Relaxed structures from a DFT study of Ag on Si's site in GeSi3 (P-4m2)

They can include metastable forms and reference structures, such as a clean host or a free molecule. Learned potentials proposed many of the starting structures, and made any amorphous part.

A periodic cell (AgGe12Si35, charge -2, net moment 1 μB), relaxed in HSE06:
48
Lattice="-3.8855 -7.7711 -5.4926 3.8855 -7.7711 5.4926 -7.7711 3.8855 5.4926" pbc="T T T"
Si -5.92 -5.836 -2.71
Si -1.946 -11.626 -1.449
Si -5.872 -7.751 -1.389
Si -1.885 -7.733 -1.386
Si -5.888 -3.916 -1.386
Si -1.891 -3.893 -1.373
Ge -3.867 -11.674 0.001
Ge -3.877 -7.762 -0.033
Ge 0.016 -7.813 0.042
Ge -3.883 -3.872 -0.035
Ge -7.794 -3.838 0.041
Ge 0.016 -3.836 0.047
Si -0.017 -9.806 1.372
Si -3.886 -9.708 1.374
Si -7.769 -5.816 1.399
Si -3.867 -5.813 1.366
Si 0.007 -5.83 1.397
Si -3.839 -1.951 1.397
Si 0.037 -1.844 1.374
Ag 0.002 -13.602 1.522
Si -7.748 -1.92 1.475
Si 1.904 -9.771 2.722
Si -5.82 -9.717 2.736
Si -1.953 -9.747 2.744
Si -9.708 -5.774 2.747
Si -5.799 -5.81 2.717
Si -1.939 -5.833 2.746
Si -5.775 -1.932 2.744
Si -1.899 -1.913 2.74
Si 1.92 -5.842 2.761
Si -9.639 -1.918 2.805
Si 1.932 -7.825 4.041
Si -5.82 -11.681 4.056
Si -1.936 -7.791 4.086
Si -5.824 -7.749 4.052
Si -5.826 -3.884 4.088
Si -1.923 -3.875 4.077
Si -5.825 0.008 4.099
Ge -7.779 -7.815 5.393
Ge -3.892 -7.796 5.493
Ge 0.019 -7.782 5.489
Ge -3.879 -3.891 5.489
Ge -3.893 -0.024 5.532
Si -0.03 -5.851 6.907
Si -3.923 -5.846 6.879
Si -3.907 -1.966 6.917
Si -1.972 -5.847 8.199
Ge -3.896 -3.841 10.876

A periodic cell (AgGe12Si35, charge -3), relaxed in HSE06:
48
Lattice="-3.8855 -7.7711 -5.4926 3.8855 -7.7711 5.4926 -7.7711 3.8855 5.4926" pbc="T T T"
Si -1.948 -9.66 -2.749
Si -5.914 -5.854 -2.707
Si -1.895 -5.801 -2.679
Si -1.92 -11.604 -1.43
Si -5.879 -7.766 -1.386
Si -1.882 -7.728 -1.381
Si -5.889 -3.929 -1.392
Si -1.88 -3.898 -1.374
Ge -0.028 -15.424 -0.003
Ge -3.856 -11.661 0.012
Ge -3.88 -7.762 -0.026
Ge -3.878 -3.86 -0.041
Ge -7.801 -3.822 0.042
Ge -7.783 -7.789 0.052
Ge 0.015 -7.728 0.063
Ge 0.021 -3.81 0.066
Si -0.015 -9.708 1.344
Si 0.043 -1.832 1.347
Si -3.901 -9.7 1.4
Si -7.766 -5.801 1.404
Si -3.865 -5.799 1.365
Si 0.012 -5.775 1.427
Si -3.838 -1.939 1.396
Ag -0.01 -13.468 1.536
Si -7.768 -1.907 1.487
Si 1.887 -9.769 2.723
Si -1.944 -9.749 2.741
Si -5.792 -5.81 2.724
Si -5.777 -1.932 2.742
Si -1.887 -1.924 2.733
Si -5.836 -9.723 2.775
Si -1.944 -5.83 2.762
Si 1.919 -5.841 2.806
Si -5.867 -11.692 4.099
Si -1.946 -7.8 4.095
Si 1.973 -7.843 4.064
Si -5.848 -7.731 4.07
Si -5.828 -3.873 4.097
Si -1.924 -3.873 4.093
Si -5.828 0.004 4.105
Ge -7.777 -7.703 5.437
Ge -3.906 -7.779 5.502
Ge 0.03 -7.772 5.478
Ge -3.882 -3.882 5.508
Si -3.925 -5.839 6.901
Si -0.025 -5.848 6.91
Si -3.919 -1.957 6.941
Si -1.963 -5.84 8.216

A periodic cell (AgGe12Si35, charge +3), relaxed in HSE06:
48
Lattice="-3.8855 -7.7711 -5.4926 3.8855 -7.7711 5.4926 -7.7711 3.8855 5.4926" pbc="T T T"
Si -5.987 -5.832 -2.622
Si -1.973 -11.661 -1.413
Si -5.798 -7.815 -1.387
Si -1.977 -7.83 -1.388
Si -5.79 -3.847 -1.391
Si -1.985 -3.845 -1.388
Ge -3.901 -11.63 -0.008
Ge -3.887 -7.766 0.03
Ge -7.762 -3.92 -0.003
Ge -3.888 -3.89 0.033
Ag -0.018 -13.592 1.382
Si -3.889 -9.713 1.401
Si -7.742 -5.847 1.393
Si -3.872 -5.831 1.413
Si -0.01 -5.837 1.423
Si -0.013 -1.972 1.45
Si -7.747 -1.945 1.356
Si -3.898 -1.941 1.405
Si -0.006 -9.689 1.484
Si -5.838 -9.705 2.724
Si -9.692 -5.83 2.708
Si -5.818 -5.817 2.738
Si -1.97 -9.689 2.759
Si -1.942 -5.824 2.754
Si -9.569 -1.957 2.841
Si -1.969 -1.96 2.75
Si -5.821 -1.948 2.763
Si -5.781 -11.639 4.061
Si -5.775 -7.777 4.077
Si -1.944 -7.755 4.095
Si 1.905 -7.744 4.086
Si -5.816 -3.895 4.085
Si -1.951 -3.89 4.091
Si -5.812 0.002 4.077
Ge -7.757 -7.556 5.366
Ge -7.762 -0.032 5.446
Ge -7.755 3.698 5.369
Ge -3.869 -7.76 5.498
Ge -0.016 -7.793 5.494
Ge -7.762 -3.877 5.453
Ge -3.882 -3.888 5.489
Ge -3.887 -0.002 5.491
Si -0.005 -5.82 6.836
Si -3.87 -5.821 6.88
Si -3.88 -1.953 6.875
Si -5.791 -5.827 8.23
Si -1.939 -5.842 8.234
Si -5.813 -1.934 8.213

A periodic cell (AgGe12Si35, charge -1, net moment 2 μB), relaxed in HSE06:
48
Lattice="-3.8855 -7.7711 -5.4926 3.8855 -7.7711 5.4926 -7.7711 3.8855 5.4926" pbc="T T T"
Si -5.988 -5.838 -2.776
Si -1.943 -11.64 -1.413
Si -5.859 -7.75 -1.426
Si -1.897 -7.738 -1.407
Si -5.866 -3.922 -1.428
Si -1.901 -3.906 -1.4
Ge -3.883 -7.759 -0.046
Ge 0.012 -7.784 0.02
Ge -7.768 -3.866 0.021
Ge -3.884 -3.893 -0.049
Si -3.897 -9.701 1.373
Si -0.021 -9.737 1.41
Si -7.756 -5.829 1.398
Si -3.878 -5.824 1.366
Si 0.009 -5.83 1.41
Si -3.828 -1.958 1.371
Si -7.672 -1.931 1.432
Si 0.042 -1.913 1.403
Ag 0.007 -13.596 1.563
Si -5.827 -9.712 2.746
Si -1.969 -9.728 2.744
Si -5.804 -5.824 2.734
Si -1.947 -5.829 2.737
Si -9.563 -1.93 2.745
Si -5.74 -1.943 2.743
Si -1.908 -1.93 2.733
Si 1.906 -9.746 2.75
Si -9.69 -5.796 2.753
Si 1.938 -5.834 2.765
Si -5.825 -11.661 4.087
Si -5.823 -7.764 4.086
Si -1.95 -7.777 4.079
Si 1.937 -7.796 4.08
Si -5.819 -3.888 4.088
Si -1.941 -3.879 4.074
Si -5.818 -0.001 4.091
Ge -3.882 -7.779 5.503
Ge -0.004 -7.779 5.483
Ge -7.778 -7.737 5.452
Ge -3.883 -3.889 5.496
Ge -0.007 -3.887 5.487
Ge -7.752 0.015 5.514
Ge -3.883 -0.017 5.512
Si -3.937 -5.833 6.894
Si -0.105 -5.837 6.881
Si -3.898 -1.957 6.909
Si -2.007 -5.834 8.232
Ge -3.892 -3.905 10.943

A periodic cell (AgGe12Si35, charge -1), relaxed in HSE06:
48
Lattice="-3.8855 -7.7711 -5.4926 3.8855 -7.7711 5.4926 -7.7711 3.8855 5.4926" pbc="T T T"
Si -5.923 -5.827 -2.705
Si -1.978 -11.644 -1.463
Si -5.871 -7.743 -1.378
Si -1.889 -7.741 -1.374
Si -5.882 -3.911 -1.371
Si -1.91 -3.89 -1.365
Ge -7.779 -7.781 0.037
Ge -3.878 -7.754 -0.03
Ge 0.016 -7.842 0.033
Ge -3.889 -3.874 -0.015
Ge 0.004 -3.811 0.031
Ge -7.784 -3.847 0.05
Si -0.013 -9.856 1.411
Si -3.874 -9.708 1.356
Si -7.77 -5.82 1.412
Si -3.871 -5.819 1.385
Si -0.005 -5.831 1.387
Si -3.851 -1.946 1.407
Si 0.027 -1.794 1.414
Ag 0.011 -13.606 1.528
Si -7.738 -1.922 1.47
Si -1.961 -9.755 2.749
Si 1.925 -9.772 2.733
Si -5.808 -9.719 2.699
Si -5.807 -5.813 2.727
Si -1.937 -5.834 2.748
Si 1.914 -5.838 2.727
Si -9.7 -5.769 2.759
Si -9.617 -1.927 2.81
Si -5.784 -1.934 2.755
Si -1.918 -1.901 2.752
Si -5.785 -11.662 4.04
Si -5.801 -7.777 4.041
Si 1.905 -7.798 4.037
Si -1.934 -7.794 4.084
Si -5.821 -3.891 4.095
Si -1.923 -3.873 4.074
Si -5.826 0.012 4.105
Ge -7.783 -7.843 5.336
Ge -3.884 -7.797 5.496
Ge 0.007 -7.778 5.5
Ge -3.874 -3.892 5.486
Ge 0.008 -3.908 5.494
Si -3.914 -5.843 6.879
Si -0.032 -5.845 6.916
Si -3.904 -1.962 6.902
Si -1.973 -5.85 8.205
Ge -3.88 -3.819 10.814

A periodic cell (AgGe12Si35, charge +2, net moment 1 μB), relaxed in DD-RSH-CAM:
48
Lattice="-3.8855 -7.7711 -5.4926 3.8855 -7.7711 5.4926 -7.7711 3.8855 5.4926" pbc="T T T"
Si -6.029 -5.833 -2.711
Si -1.967 -11.664 -1.408
Si -5.819 -7.789 -1.423
Si -1.947 -7.798 -1.403
Si -5.807 -3.877 -1.425
Si -1.958 -3.876 -1.406
Ge -3.888 -7.757 -0.009
Ge -7.747 -3.908 -0.002
Ge -3.886 -3.901 -0.002
Si -3.898 -9.703 1.387
Si -7.741 -5.846 1.397
Si -3.879 -5.834 1.405
Si -0.001 -5.835 1.425
Si -7.669 -1.943 1.381
Si -3.86 -1.95 1.387
Ag -0.001 -13.591 1.496
Si -0.02 -9.705 1.487
Si 0.014 -1.957 1.457
Si -5.835 -9.706 2.729
Si -9.675 -5.821 2.731
Si -5.816 -5.823 2.744
Si -1.943 -5.823 2.744
Si -1.947 -1.954 2.741
Si -1.986 -9.696 2.755
Si 1.949 -9.718 2.758
Si -9.516 -1.955 2.78
Si -5.766 -1.953 2.754
Si -5.792 -11.634 4.08
Si -5.788 -7.785 4.086
Si -1.953 -7.756 4.082
Si 1.91 -7.749 4.094
Si -5.811 -3.897 4.084
Si -1.952 -3.887 4.078
Si -5.813 -0.001 4.072
Ge -7.766 -7.612 5.403
Ge -7.762 3.757 5.408
Ge -3.87 -7.763 5.507
Ge -0.025 -7.783 5.492
Ge -7.76 -3.888 5.467
Ge -3.881 -3.888 5.494
Ge -0.022 -3.866 5.485
Ge -7.759 -0.017 5.457
Ge -3.882 -0.006 5.487
Si -3.913 -5.82 6.897
Si -0.093 -5.818 6.86
Si -3.884 -1.951 6.888
Si -1.998 -5.832 8.247
Si -5.815 -1.938 8.225

A periodic cell (AgGe12Si35, charge +1, net moment 2 μB), relaxed in DD-RSH-CAM:
48
Lattice="-3.8855 -7.7711 -5.4926 3.8855 -7.7711 5.4926 -7.7711 3.8855 5.4926" pbc="T T T"
Si -5.97 -5.833 -2.663
Si -1.975 -11.654 -1.443
Si -5.838 -7.787 -1.383
Si -1.934 -7.792 -1.379
Si -5.837 -3.875 -1.386
Si -1.945 -3.859 -1.377
Ge -3.885 -7.762 0.003
Ge -7.774 -3.879 0.021
Ge -3.889 -3.879 0.007
Si -0.012 -9.773 1.446
Si -3.88 -9.712 1.389
Si -7.758 -5.833 1.4
Si -3.871 -5.823 1.4
Si -0.007 -5.831 1.406
Si -7.734 -1.931 1.416
Si -3.87 -1.943 1.412
Si 0.009 -1.884 1.437
Ag -0.001 -13.599 1.475
Si -5.823 -9.713 2.716
Si -9.692 -5.801 2.734
Si -5.813 -5.812 2.725
Si -1.939 -5.827 2.748
Si -1.962 -9.719 2.755
Si -9.578 -1.939 2.836
Si -5.798 -1.942 2.756
Si -1.939 -1.935 2.752
Si -5.785 -11.656 4.046
Si -5.784 -7.771 4.048
Si -1.938 -7.77 4.083
Si 1.904 -7.776 4.055
Si -5.818 -3.893 4.082
Si -1.937 -3.884 4.079
Si -5.82 0.006 4.083
Ge -7.765 -7.701 5.352
Ge -3.875 -7.775 5.493
Ge -0.005 -7.788 5.494
Ge -7.755 -3.915 5.491
Ge -3.879 -3.888 5.486
Ge -0.003 -3.882 5.49
Ge -7.76 0.028 5.488
Ge -3.894 -0.013 5.511
Si -3.899 -5.83 6.882
Si -0.032 -5.833 6.877
Si -3.893 -1.962 6.897
Si -5.825 -5.854 8.225
Si -1.964 -5.847 8.215
Si -5.836 -1.945 8.219
Ge -3.877 -3.95 10.841

A periodic cell (AgGe12Si35, net moment 1 μB), relaxed in DD-RSH-CAM:
48
Lattice="-3.8855 -7.7711 -5.4926 3.8855 -7.7711 5.4926 -7.7711 3.8855 5.4926" pbc="T T T"
Si -5.999 -5.819 -2.751
Si -1.978 -11.642 -1.435
Si -5.845 -7.747 -1.416
Si -1.886 -7.743 -1.383
Si -5.847 -3.892 -1.412
Si -1.908 -3.897 -1.387
Ge -7.767 -7.764 0.018
Ge -3.873 -7.743 -0.036
Ge -7.758 -3.863 0.028
Ge -3.879 -3.887 -0.022
Si -3.889 -9.691 1.369
Si -7.753 -5.819 1.413
Si -3.88 -5.823 1.395
Si -0.001 -5.822 1.413
Si -7.669 -1.925 1.447
Si -3.837 -1.942 1.389
Si 0.035 -1.861 1.444
Si -0.018 -9.775 1.453
Ag 0.015 -13.591 1.567
Si -5.819 -9.702 2.722
Si -1.977 -9.715 2.749
Si -5.811 -5.814 2.747
Si -1.944 -5.821 2.744
Si 1.934 -5.82 2.734
Si -1.921 -1.919 2.744
Si 1.927 -9.747 2.76
Si -9.679 -5.777 2.762
Si -9.551 -1.939 2.769
Si -5.746 -1.936 2.753
Si -5.799 -11.633 4.075
Si -5.807 -7.777 4.08
Si -1.953 -7.766 4.081
Si 1.901 -7.767 4.064
Si -5.811 -3.883 4.093
Si -1.943 -3.872 4.072
Si -5.815 0.011 4.092
Ge -7.797 -7.752 5.398
Ge -3.879 -7.777 5.513
Ge -0.02 -7.764 5.497
Ge -7.745 -3.917 5.515
Ge -3.877 -3.881 5.498
Ge -0.017 -3.877 5.488
Ge -7.753 0.044 5.504
Si -3.929 -5.824 6.898
Si -0.105 -5.816 6.896
Si -3.891 -1.944 6.901
Si -2.012 -5.827 8.243
Ge -3.897 -3.884 10.881

A periodic cell (AgGe12Si35, charge -2, net moment 1 μB), relaxed in DD-RSH-CAM:
48
Lattice="-3.8855 -7.7711 -5.4926 3.8855 -7.7711 5.4926 -7.7711 3.8855 5.4926" pbc="T T T"
Si -5.927 -5.837 -2.706
Si -1.947 -11.625 -1.456
Si -5.874 -7.753 -1.392
Si -1.882 -7.733 -1.389
Si -5.89 -3.915 -1.389
Si -1.889 -3.89 -1.374
Ge -3.867 -11.674 0.001
Ge -3.877 -7.762 -0.035
Ge 0.017 -7.813 0.044
Ge -3.883 -3.87 -0.036
Ge -7.795 -3.837 0.044
Ge 0.018 -3.835 0.049
Si -0.02 -9.806 1.376
Si -3.887 -9.708 1.378
Si -7.767 -5.817 1.404
Si -3.866 -5.812 1.369
Si 0.005 -5.83 1.404
Si -3.837 -1.952 1.403
Si 0.04 -1.843 1.379
Ag 0 -13.602 1.522
Si -7.747 -1.919 1.482
Si 1.902 -9.773 2.72
Si -5.821 -9.717 2.735
Si -1.955 -9.747 2.745
Si -9.706 -5.772 2.748
Si -5.797 -5.808 2.716
Si -1.94 -5.834 2.747
Si -5.773 -1.931 2.744
Si -1.896 -1.914 2.739
Si 1.918 -5.843 2.763
Si -9.636 -1.915 2.809
Si -5.818 -11.682 4.049
Si 1.93 -7.828 4.033
Si -5.822 -7.747 4.045
Si -1.937 -7.791 4.082
Si -5.825 -3.883 4.083
Si -1.923 -3.874 4.072
Si -5.825 0.008 4.093
Ge -7.778 -7.81 5.388
Ge -3.893 -7.796 5.494
Ge 0.021 -7.785 5.488
Ge -3.879 -3.891 5.489
Ge -3.894 -0.025 5.533
Si -0.032 -5.852 6.91
Si -3.925 -5.846 6.884
Si -3.909 -1.967 6.923
Si -1.973 -5.847 8.197
Ge -3.896 -3.847 10.871

A periodic cell (AgGe12Si35, charge -3), relaxed in DD-RSH-CAM:
48
Lattice="-3.8855 -7.7711 -5.4926 3.8855 -7.7711 5.4926 -7.7711 3.8855 5.4926" pbc="T T T"
Si -1.945 -9.662 -2.751
Si -5.923 -5.861 -2.702
Si -1.89 -5.804 -2.673
Si -1.923 -11.606 -1.439
Si -5.882 -7.775 -1.388
Si -1.88 -7.734 -1.383
Si -5.89 -3.933 -1.396
Si -1.876 -3.899 -1.376
Ge -0.031 -15.412 -0.007
Ge -3.855 -11.66 0.012
Ge -3.881 -7.762 -0.026
Ge -3.877 -3.857 -0.043
Ge -7.801 -3.82 0.043
Ge -7.787 -7.79 0.053
Ge 0.016 -7.721 0.065
Ge 0.024 -3.801 0.069
Si -0.016 -9.702 1.349
Si 0.046 -1.82 1.35
Si -3.901 -9.699 1.406
Si -7.764 -5.801 1.408
Si -3.865 -5.798 1.368
Si 0.009 -5.767 1.436
Si -3.835 -1.938 1.4
Ag -0.012 -13.453 1.541
Si -7.765 -1.905 1.495
Si -1.944 -9.752 2.742
Si 1.885 -9.776 2.721
Si -5.791 -5.812 2.723
Si -5.774 -1.936 2.743
Si -1.883 -1.928 2.73
Si -5.837 -9.728 2.775
Si -1.947 -5.832 2.764
Si 1.917 -5.846 2.808
Si -5.867 -11.695 4.095
Si -1.947 -7.803 4.089
Si 1.972 -7.85 4.056
Si -5.842 -7.734 4.061
Si -5.827 -3.877 4.093
Si -1.923 -3.874 4.088
Si -5.829 0.001 4.098
Ge -7.775 -7.69 5.426
Ge -3.905 -7.779 5.505
Ge 0.031 -7.772 5.476
Ge -3.881 -3.88 5.508
Si -3.926 -5.838 6.906
Si -0.029 -5.848 6.912
Si -3.921 -1.957 6.948
Si -1.964 -5.843 8.216

A periodic cell (AgGe12Si35, charge +3), relaxed in DD-RSH-CAM with forces of up to 0.12 eV/Å left:
48
Lattice="-3.8855 -7.7711 -5.4926 3.8855 -7.7711 5.4926 -7.7711 3.8855 5.4926" pbc="T T T"
Si -5.994 -5.831 -2.62
Si -1.973 -11.66 -1.42
Si -5.798 -7.814 -1.392
Si -1.975 -7.832 -1.392
Si -5.791 -3.846 -1.396
Si -1.985 -3.846 -1.393
Ge -3.901 -11.63 -0.009
Ge -3.886 -7.766 0.03
Ge -7.762 -3.919 -0.003
Ge -3.887 -3.889 0.033
Ag -0.018 -13.592 1.389
Si -3.889 -9.713 1.406
Si -7.741 -5.846 1.398
Si -3.872 -5.83 1.418
Si -0.011 -5.837 1.427
Si -7.745 -1.945 1.363
Si -3.897 -1.94 1.411
Si -0.006 -9.691 1.489
Si -0.014 -1.97 1.452
Si -5.838 -9.705 2.724
Si -9.693 -5.83 2.706
Si -5.817 -5.817 2.737
Si -1.967 -1.96 2.75
Si -1.97 -9.689 2.759
Si -1.942 -5.823 2.755
Si -9.563 -1.958 2.846
Si -5.818 -1.948 2.765
Si -5.781 -11.64 4.056
Si -5.776 -7.777 4.072
Si -1.945 -7.754 4.09
Si 1.906 -7.744 4.079
Si -5.817 -3.896 4.081
Si -1.951 -3.888 4.086
Si -5.812 0.003 4.073
Ge -7.759 -7.556 5.365
Ge -7.762 -0.031 5.447
Ge -7.754 3.7 5.366
Ge -3.869 -7.76 5.499
Ge -0.016 -7.795 5.492
Ge -7.761 -3.88 5.455
Ge -3.882 -3.888 5.489
Ge -3.887 -0.003 5.491
Si -0.007 -5.821 6.839
Si -3.872 -5.822 6.886
Si -3.881 -1.953 6.881
Si -5.791 -5.828 8.23
Si -1.94 -5.842 8.233
Si -5.814 -1.934 8.213

A periodic cell (AgGe12Si35, charge -1, net moment 2 μB), relaxed in DD-RSH-CAM:
48
Lattice="-3.8855 -7.7711 -5.4926 3.8855 -7.7711 5.4926 -7.7711 3.8855 5.4926" pbc="T T T"
Si -5.997 -5.839 -2.77
Si -1.942 -11.639 -1.419
Si -5.86 -7.753 -1.43
Si -1.895 -7.738 -1.411
Si -5.867 -3.921 -1.431
Si -1.9 -3.904 -1.403
Ge -3.884 -3.892 -0.05
Ge -3.882 -7.759 -0.047
Ge 0.013 -7.784 0.022
Ge -7.768 -3.865 0.023
Si -3.898 -9.701 1.376
Si -0.024 -9.738 1.414
Si -7.755 -5.83 1.403
Si -3.878 -5.823 1.37
Si 0.009 -5.83 1.417
Si -3.825 -1.959 1.375
Si -7.669 -1.931 1.439
Si 0.045 -1.912 1.406
Ag 0.004 -13.596 1.566
Si -5.827 -9.712 2.746
Si -1.971 -9.727 2.744
Si 1.903 -9.747 2.749
Si -5.803 -5.823 2.734
Si -1.947 -5.829 2.738
Si -9.558 -1.929 2.749
Si -5.736 -1.944 2.742
Si -1.905 -1.931 2.732
Si -9.688 -5.795 2.754
Si 1.937 -5.835 2.767
Si -5.824 -11.661 4.081
Si -5.822 -7.763 4.08
Si -1.951 -7.777 4.075
Si 1.937 -7.798 4.074
Si -5.819 -3.888 4.083
Si -1.941 -3.878 4.069
Si -5.818 -0.001 4.085
Ge -7.776 -7.735 5.449
Ge -3.883 -7.779 5.504
Ge -0.003 -7.78 5.482
Ge -3.882 -3.889 5.496
Ge -0.006 -3.887 5.486
Ge -7.751 0.015 5.515
Ge -3.884 -0.019 5.513
Si -3.94 -5.833 6.899
Si -0.109 -5.838 6.884
Si -3.899 -1.958 6.915
Si -2.01 -5.834 8.231
Ge -3.891 -3.906 10.939

A periodic cell (AgGe12Si35, charge -1), relaxed in DD-RSH-CAM with forces of up to 0.11 eV/Å left:
48
Lattice="-3.8855 -7.7711 -5.4926 3.8855 -7.7711 5.4926 -7.7711 3.8855 5.4926" pbc="T T T"
Si -5.925 -5.83 -2.706
Si -1.979 -11.64 -1.475
Si -5.877 -7.739 -1.377
Si -1.876 -7.74 -1.372
Si -5.891 -3.919 -1.366
Si -1.899 -3.886 -1.36
Ge -7.779 -7.791 0.043
Ge -3.874 -7.76 -0.041
Ge 0.019 -7.849 0.047
Ge -3.887 -3.867 -0.024
Ge 0.009 -3.802 0.044
Ge -7.791 -3.84 0.057
Si -0.016 -9.871 1.423
Si -3.869 -9.708 1.359
Si -7.77 -5.821 1.412
Si -3.879 -5.82 1.369
Si -0.014 -5.831 1.4
Si -3.849 -1.948 1.415
Si 0.027 -1.776 1.423
Ag 0.013 -13.604 1.522
Si -7.74 -1.921 1.487
Si 1.928 -9.778 2.731
Si -5.802 -9.716 2.702
Si -5.805 -5.809 2.718
Si -1.954 -5.839 2.744
Si 1.913 -5.838 2.727
Si -1.964 -9.762 2.758
Si -9.696 -5.762 2.759
Si -9.618 -1.923 2.821
Si -5.782 -1.932 2.763
Si -1.917 -1.899 2.759
Si -5.781 -11.668 4.027
Si -5.799 -7.769 4.033
Si 1.9 -7.803 4.025
Si -1.934 -7.795 4.083
Si -5.826 -3.894 4.092
Si -1.92 -3.879 4.069
Si -5.827 0.018 4.106
Ge -7.783 -7.838 5.319
Ge -3.886 -7.801 5.497
Ge 0.009 -7.784 5.499
Ge -3.875 -3.885 5.483
Ge 0.012 -3.906 5.492
Si -3.916 -5.839 6.875
Si -0.03 -5.846 6.913
Si -3.901 -1.966 6.918
Si -1.972 -5.854 8.193
Ge -3.88 -3.821 10.794
